First-principles data

HgF2 (mercuric fluoride) (space group P4_2/mnm) was studied in PBEsol, where its ρ equals 7.740 g/cm3.

MgAl2O4 (magnesium aluminate) (space group I4/mmm) was studied in PBEsol, where its ρ equals 3.414 g/cm3, its mean nearest-neighbor separation equals 1.760 Å, its cell parameter a equals 3.707 Å, its lattice constant c equals 10.07 Å and its average distance from the Al site to the atoms in its nearest-neighbour shell equals 1.690 Å. As measured, MgAl2O4 (spinel, Fd-3m) has a density of 3.55 g/cm³ (given as specific gravity).

Sn6GeC9 (space group R3m) was studied in PBE, where its ρ equals 6.071 g/cm3, its mean nearest-neighbor separation equals 1.882 Å, its cell parameter a equals 3.306 Å, its lattice constant c equals 77.40 Å and its average C-site bond length (4 nearest neighbors) equals 1.937 Å.

Within PBEsol, ZnV3 (space group Pmm2) is found to have a ρ of 6.884 g/cm3, a cell parameter a of 2.378 Å, a length of lattice vector b of 4.451 Å, a lattice constant c of 4.972 Å and an average V-site bond length (12 nearest neighbors) of 2.668 Å.

Within PBE, VHfN2 (space group Ama2) is found to have a ρ of 10.36 g/cm3, a mean nearest-neighbor separation of 2.149 Å, a cell parameter a of 5.340 Å, a length of lattice vector b of 10.37 Å and a lattice constant c of 5.964 Å.

Within PBE+D3(BJ), ordered AlTe0.5Se0.25S0.25 (space group P3m1) is found to have a ρ of 3.707 g/cm3, a mean nearest-neighbor separation of 2.520 Å, a cell parameter a of 3.857 Å, a lattice constant c of 16.49 Å and an average Al-site bond length (4 nearest neighbors) of 2.541 Å.

Within PBE+D3(BJ), PTaC2 (space group R3m) is found to have a ρ of 8.501 g/cm3, a mean nearest-neighbor separation of 1.856 Å, a cell parameter a of 3.034 Å, a lattice constant c of 17.34 Å and an average P-site bond length (3 nearest neighbors) of 1.822 Å.

Within PBE, Ag3Ta (space group Pm-3m) is found to have a ρ of 11.59 g/cm3, a mean nearest-neighbor separation of 2.945 Å, a cell parameter a of 4.165 Å and an average Ag-site bond length (12 nearest neighbors) of 2.945 Å.

Within PBEsol, Pd4SiGe3 (space group Pm) is found to have a ρ of 8.990 g/cm3, a mean nearest-neighbor separation of 2.473 Å, a cell parameter a of 5.734 Å, a length of lattice vector b of 3.489 Å, a lattice constant c of 6.201 Å and an angle between the a and c axes of the conventional cell of 90.05 °.

As3Al2B3N8 (space group Pmm2) was studied in PBE+D3(BJ), where its ρ equals 3.821 g/cm3, its mean nearest-neighbor separation equals 1.629 Å, its cell parameter a equals 2.812 Å, its length of lattice vector b equals 5.839 Å, its lattice constant c equals 11.20 Å and its average As-site bond length (3 nearest neighbors) equals 1.991 Å.

Within PBE, AgInSe2 (silver indium selenide) (space group P4/mmm) is found to have a ρ of 6.874 g/cm3, a mean nearest-neighbor separation of 2.812 Å, a cell parameter a of 4.044 Å, a lattice constant c of 5.623 Å and an average In-site bond length (6 nearest neighbors) of 2.843 Å. In the lab, AgInSe2 (chalcopyrite, I-42d) shows a density of 5.81 g/cm³ (X-ray).

Within PBEsol, Co4WAl (space group F-43m) is found to have a ρ of 10.81 g/cm3, a mean nearest-neighbor separation of 2.422 Å, a cell parameter a of 6.499 Å and an average Al-site bond length (16 nearest neighbors) of 2.723 Å.